NbHfC$_2$ (space group P3m1), Si substituting for C (SiC), site fraction 1/18; PBEsol; substitutional energy: 1.7 eV
SnTaSe$_4$ (space group P$\bar{3}$m1), Bi substituting for Ta (BiTa), site fraction 1/4; rev-vdW-DF2 (remark: doubtful: it includes the strain energy of another functional's geometry); substitutional energy: 1.3 eV
ordered Ta$_{0.5}$Nb$_{0.5}$Se$_4$(100) surface (space group P422), 5.9-Å-thick slab; PBEsol; surface formation energy: 0.2 J/m2
ordered Ga$_{0.2}$Al$_{0.8}$As$_{0.6}$Sb$_{0.4}$(11$\bar{2}$0) surface (space group R3m), 6.2-Å-thick slab; r2SCAN; electron affinity (EA): 4.9 eV